When the (100) surface of TeSe (P212121) (9.5 Å film) is calculated with TASK, the ionization potential is 4.89 eV.
We ran HSE on the (100) surface plane of CoBaO3 (Cmcm, No. 63) (11.4 Å film) and found that its ionization potential is 5.82 eV.
When the (100) surface of AgZnPO4 (I-4) (7.7 Å film) is calculated with r2SCAN+rVV10, the ionization potential is 7.11 eV.
When the (11-20) surface plane of PtSrBa (P3m1, No. 156) (4.4 Å film) is calculated with rev-vdW-DF2, the ionization potential is 2.46 eV.
We ran SCAN+rVV10 on the (001) surface plane of SrGeN2 (P21/c, No. 14) (5.2 Å film) and found that its ionization potential is 3.44 eV.
When the (010) surface plane of TlLi2Cl3 (Immm, No. 71) (12.8 Å film) is calculated with HISS, the ionization potential is 7.45 eV.
When the (110) surface plane of Mg2SeTe (P4/mmm, No. 123) (11.4 Å film) is calculated with mBEEF, the ionization potential is 5.64 eV.
We ran LDA on the (100) surface plane of In5P2AsSb2 (Imm2, No. 44) (4.4 Å film) and found that its ionization potential is 5.26 eV.
We ran HSEsol on the (10-10) surface of Cd3SSe2 (P63mc) (11.0 Å film) and found that its ionization potential is 6.28 eV.
When the (001) surface plane of WTl2Cl4Br2 (C2/m, No. 12) (11.4 Å film) is calculated with HSE, the ionization potential is 4.90 eV.
When a two-dimensional crystal of Bi2PbPo4 (R-3m, No. 166) (2 layers) is calculated with HISS, the ionization potential is 5.09 eV.
We ran mBEEF on the (010) surface plane of Cu2SiS2Se (Imm2, No. 44) (5.5 Å film) and found that its ionization potential is 5.03 eV.
When the (11-20) surface plane of Zn4BeS3Te2 (R3m, No. 160) (3.9 Å film) is calculated with HSE12s, the ionization potential is 6.47 eV.
When the (100) surface plane of Al4InAs3Sb2 (Imm2, No. 44) (8.4 Å film) is calculated with r²SCAN, the ionization potential is 5.07 eV.
We ran PBEsol+U on a sheet of CoAlCl6 and found that its ionization potential is 7.54 eV.
When the (11-20) surface plane of BiCuS2 (R-3m, No. 166) (6.3 Å film) is calculated with HSE, the ionization potential is 5.39 eV.